Computed values

SrCa2Cl6 (space group P-31m) by r2SCAN+rVV10 -> volume per atom 29 A^3/atom
rhombohedral Hf3C2 (space group R-3m, no. 166) by r2SCAN (remark: metallic, and in good metals electrons carry most of the heat) -> electronic thermal conductivity at room temperature from the Wiedemann–Franz law (PBEsol) 38 W m-1 K-1, ratio of bulk modulus to shear modulus 2.15, longitudinal elastic wave velocity (vl) 4.71 km/s, shear-wave speed cs 2.53 km/s, average sound speed v_avg 2.82 km/s, ΘD 341 K, minimum lattice contribution to the thermal conductivity 0.90 W m-1 K-1
triclinic NaMg2(SO3)2(OH)·H2O (space group P-1, no. 2) by r2SCAN+rVV10 shifted to the HSE06 gap -> absorption threshold for vertical transitions at α = 1 μm⁻¹ 6.64 eV, calculated absorption onset relative to the band gap 0.16 eV, absorption threshold for vertical transitions at α = 10 μm⁻¹ 7.08 eV, direct optical absorption coefficient α at λ = 589 nm 0.00 per μm, ideal solar cell efficiency η (thickness L = 0.5 μm, direct absorption) 0.0 %
Cs2Cu2PdBr6 (space group C2/m) by r2SCAN+rVV10 -> DOS effective mass md* of the conduction band 4.6 m₀, 300 K effective density of conduction-band states NC 2.5e+20 cm^-3, CB1–CB2 separation 3.01 eV, valence-band hole effective mass 4.6 m₀, hole DOS mass mdh 6.0 m₀, valence band effective density of states Nv at room temperature 3.7e+20 cm^-3